First-principles data

Within r²SCAN+rVV10, Li2MgBr4 (No. 69) is found to have a compression modulus of 28 GPa. MgSc2O4(100) (No. 227) was studied in band alignment in G0W0 (on r²SCAN's bands), where its ionisation energy of the most stable surface (G₀W₀) equals 7.40 eV and its E_vac − E_CBM (G0W0, most stable face) equals 0.58 eV. Within G0W0@r²SCAN, Cs8Hf2Zr2Ti11GeO35Te (No. 1) (gap: G0W0) is found to have a minimum vertical gap from one-shot GW before the excitonic correction of 4.55 eV. Within r2SCAN, MnSiAsSe (No. 87) is found to have a shear modulus of 8 GPa and a Young's modulus E of 22 GPa.